Calculated properties

* tetragonal Mn2Au3 in I4/mmm, +1% biaxial strain in the (001) plane: rSCAN net spin moment 1.72 μB per atom
* tetragonal FeAlPb in I4mm: MS1 net spin moment 0.72 μB per atom
* C10H8Br2F2Sb2Ni in P-1, on the lattice of C10H8Br2F2Sb2Pt: DFT-LDA net spin moment 0.00 μB per atom
* tetragonal EuCuTeF in P4/nmm: B3PW91 net spin moment 1.75 μB per atom
* cubic Fe6PtPd in Fm-3m: DFT-LDA net spin moment 1.88 μB per atom
* GdCuOSe in P4/nmm: DFT-LDA net spin moment 1.75 μB per atom
* orthorhombic Co2Ni2Cu3 in Imm2, -1.5% uniaxial strain along [001], other dimensions held: HSE06 hybrid DFT (remark: doubtful: the run may have ended in a false, metastable or unconverged electronic or spin state) net spin moment 0.75 μB per atom
* orthorhombic CoPt3Ni3 in Imm2: r²SCAN-L net spin moment 0.73 μB per atom
* tetragonal Gd2MoO2 in I4/mmm, -1% uniaxial strain along [001]: r2SCAN meta-GGA net spin moment 3.60 μB per atom
* rhombohedral La2NiVO6 in R-3, at 3 GPa: r²SCAN+rVV10 net spin moment 0.10 μB per atom
* cubic PuIn2 in Fd-3m: DFT (PBEsol) net spin moment 1.96 μB per atom
* cubic HfCrRuAl in F-43m, +2.4% biaxial strain in the (111) plane, other dimensions held: DFT (PBEsol) (remark: doubtful: the k-mesh, or the interpolation on it, may be too coarse) net spin moment 0.75 μB per atom
* tetragonal Cr4Al3 in I4/mmm, +1.6% biaxial strain in the (001) plane: DFT (PBEsol) (remark: doubtful) net spin moment 0.11 μB per atom
* trirutile iron tellurate: rSCAN net spin moment 1.11 μB per atom
* fergusonite gadolinium niobate: PBEsol+U net spin moment 1.17 μB per atom
* orthorhombic ordered FeCl0.5I2.5 in Amm2: DFT-LDA net spin moment 0.97 μB per atom
* monoclinic CaTiCl5 in C2/c: HISS net spin moment 0.14 μB per atom
* γ-iron, -1.5% uniaxial strain along [110]: DFT-LDA net spin moment 2.37 μB per atom [observed: Fe (fcc, Fm-3m): saturation moment per atom = 2.5 μB (film, metastable fcc, epitaxial, high-spin, lattice constant 3.65 A)]
* RuRh4Ni5 in P3m1, +2.25% biaxial strain in the (0001) plane: r²SCAN-L (remark: doubtful) net spin moment 0.40 μB per atom
* tetragonal MnCu5Sb in P4/mmm: DFT (PBEsol) net spin moment 0.58 μB per atom
* rhombohedral ordered MgMnS1.5Se0.5 in R3m: r2SCAN meta-GGA (remark: not the ground state) net spin moment 1.25 μB per atom
* tetragonal Co4Pt5Cu in P4/mmm, +3% biaxial strain in the (001) plane, other dimensions held: DFT (PBEsol) net spin moment 0.97 μB per atom
* IrCo2NiGa4 in R-3m: DFT (PBEsol) net spin moment 0.17 μB per atom
* tetragonal Cr5Rh in P4/mmm: r2SCAN meta-GGA (remark: doubtful) net spin moment 0.53 μB per atom